According to PBEsol on HSE06 geometries, the (Sn_Si–Cuᵢ) defect complex in Si (charge 0, spin 1/2, about C2v symmetry, nucleus: Sn with 4 Si at 2.53 to 2.59 Å and 1 Cu at 2.77 Å, part of the defect, 2.77 Å from the atom with the most spin) (remark: probably depends on the cell's size) has a net spin within the atom's Voronoi cell of 0.009 electrons.
At the HSE06 level, a silicon-on-carbon antisite defect neighboring vanadium substituting for silicon in 4H-SiC (4H polytype, charge 0, spin 1/2, on the quasi-cubic site of C and the quasi-cubic site of Si, about C1 symmetry, nucleus: Si with 3 C at 1.88 to 1.89 Å and 1 Si at 2.19 Å, 3.77 Å from the atom with the most spin) shows a net spin within the atom's Voronoi cell of 0.007 electrons, a s-orbital spin population in the atom's PAW sphere of 0.002 electrons and a local p-channel spin population (PAW-sphere projection) of 0.004 electrons.